gas-phase dissociative ionization e⁻ + WCp2H → WCpH⁺ + Cp + 2 e⁻ / ωB97M-V//ωB97X-D3(BJ) (remark: not checked against measurements) / thermochemical reaction threshold ΔE(0 K): 11.72 eV
α-Al₂O₃, vacant Al site (Va_Al), charge +3, spin 2, about C1 symmetry, nucleus: O with 4 Al at 1.89 to 2.05 Å, 4.46 Å from the atom with the most spin / r²SCAN on HSE06 geometries (remark: a lower, rearranged state exists; the state is in doubt; the ground state is unsure; in a test radical the isotropic part was over 25% off the all-electron value) / ¹⁷O isotropic hyperfine coupling constant: -11.8 MHz / oxygen-17 anisotropic hyperfine constant b, defined by A∥ = a + 2b: -10.7 MHz
gas-phase electron–CuFCl collision process yielding the CuCl⁺ fragment ion, a neutral F atom and 2 free electrons / PBE0-D3(BJ)//ωB97X-D3(BJ) (remark: not checked against measurements) / thermochemical reaction threshold ΔE(0 K): 13.29 eV
SiI4 adsorbed on Si-terminated ZrSi2(021) (axes c < a < b) / detailed balance with unit sticking on rev-vdW-DF2 (remark: this method missed its lab check on binding energies; some starts fell apart, so it may be short-lived) / log10(kd/s⁻¹) for desorption at 200 °C: 0.0 / log10(kd/s⁻¹) for desorption at 300 °C: 2.9 / log10(kd/s⁻¹) for desorption at 400 °C: 4.9
amorphous In-Ga-Zn oxide (In:Ga:Zn = 1:3:2), O atom (bonded to 1 In, 1 Ga and 2 Zn; 3.34 Å from the defect) at an O vacancy (charge +2; the missing O was bonded to 2 In and 1 Zn; nearest metals In at 2.2 Å, In at 2.5 Å, Zn at 2.7 Å, Ga at 3.4 Å and Ga at 3.5 Å) / r2SCAN (remark: such values missed their lab check; a learned potential made the glass; includes a lasting rearrangement of the glass; the sign means little, as η is near 1) / ¹⁷O quadrupolar coupling constant C_Q: -1.77 MHz / quadrupole asymmetry parameter η: 0.91
a Si dangling bond (backed by two Si and one O) near the interface of HfO2 on Si(001), 0.4 Å into the Si from interface 1, the upper (001) face of Si against HfO2, total charge +1, reaction: Si-H + H on an anion → bare Si + H2 / HSE06 (remark: one path at one site in one model; this method missed its lab check) / IS energy vs. isolated DB⁰ + H₂(g) + h⁺ at the Si VBM: -2.53 eV
N on O's site in amorphous In-Ga-Zn oxide (In:Ga:Zn = 10:1:1), at an O site originally bonded to In at 2.07 Å, In at 2.10 Å, In at 2.16 Å / HSE06 (remark: a learned potential made the glass; not checked against measurements, and a related check on crystals missed; one site in one model) / (-1/+1) thermodynamic transition level above the valence band edge: 1.94 eV
amorphous InGaZnO₄ generated with a cooling rate of 3 K/ps, Ga atom (bonded to 4 O at 1.77 to 1.94 Å), defect-free, quenched sample 7 / r²SCAN with semicore states (remark: such values missed their lab check; a learned potential made the glass) / ⁷¹Ga quadrupolar coupling constant C_Q: 29.2 MHz
Si (P6₃/mmc, no. 194), substitutional In on the Si site at the I3 (T2) (0001) stacking fault, charge -1 / PBEsol on rescaled r²SCAN geometries (VASP) (remark: not checked against measurements) / segregation energy at the site closest to the fault plane (negative = bound): 0.022 eV
α-quartz SiO2(10-10) with 7.6 vicinal silanols per nm², etch step (*O)3Si(OH) + HF(g) → (*O)3SiF + H2O(g) (HF replacing OH), 1.31 nm² cell / HSE06-D3(BJ)//r²SCAN+rVV10 / theoretical electronic gap of the starting thin slab model, counting surface states: 7.54 eV / HOMO level of the slab before the etch step (E_vac = 0): -9.41 eV / lowest unoccupied orbital energy of the initial slab on the absolute vacuum scale: -1.87 eV / theoretical band gap Eg of the thin slab after reaction (surface states included, any gas-phase product removed): 7.42 eV / vacuum-referenced energy of the slab's highest occupied state after reaction and desorption of any volatile product: -9.28 eV / lowest unoccupied eigenvalue of the reacted slab, referenced to the vacuum level, with no gas-phase products present: -1.86 eV
otherwise H-covered GaN(0001), with one Si atom in the nearest like top site that isn't bonded to the site, reaction NH2* + H* → NH3(g) (recombinative desorption) at two neighbouring top atoms (Ga-NH2 and Ga-H), H on three top atoms in four, 1.05 nm² cell / r²SCAN+rVV10 (remark: not checked against measurements; the surface rearranged as it relaxed) / reaction energy to the separated products: 2.81 eV / energy of reaction to the adsorbed products (desorption not included): 1.36 eV / desorption energy E_des (gaseous product): 1.45 eV
hexagonal wurtzite Al₀.₆₇Sc₀.₃₃N with a cation-site Be fraction of 4.17% and an anion-site O fraction of 4.17%, stress-free, one quasi-random Al30Sc16Be2N46O2 cell / PBEsol / static dielectric constant perpendicular to c at fixed strain: 9.95 / static dielectric constant parallel to c at constant strain, ε∥^S: 14.30
gas-phase dissociative electron attachment e⁻ + AlH2(nPr) → AlH(nPr) + H⁻ / r²SCAN-D4//ωB97X-D3(BJ) (remark: not checked against measurements) / thermochemical reaction threshold ΔE(0 K): 2.73 eV
vapor-phase reaction between the acetylacetonato complex Rh(acac) and CH₄ yielding RhH(acac)(CH₃), acac: acetylacetonate / ωB97X-D3(BJ) (remark: a ground state's spin is unsure) / q(Rh) (Hirshfeld, reactant 1): 0.36 e
Sr-doped tetragonal (P42/nmc) Hf₀.₅Zr₀.₅O₂ with Sr on 6.25% of cation sites and compensating vacancies on 3.12% of O sites, clamped to the polar phase's (111) plane at -2% biaxial strain, in its own lowest orientation, one quasi-random Hf15Zr15Sr2O62 cell / LDA (remark: not checked against measurements; the tetragonal cell is distorted, and is tetragonal only on average) / mean electronic dielectric constant: 5.21
AlN(10-10), with one F on each top Al and one H on each top N, after adsorbing 6.5 HF per nm², 0.93 nm² cell / r²SCAN+rVV10 (remark: a rebuilt layer, which a real surface needn't reach; from a provisional projection) / initial mean ICOHP of the N–Al back bonds that survive modification, for surface N that ends up lifted and bonded to 2 added H: -5.49 eV / post-modification average ICOHP of the intact back-bonds to Al from a raised surface N coordinated to 2 added H: -4.03 eV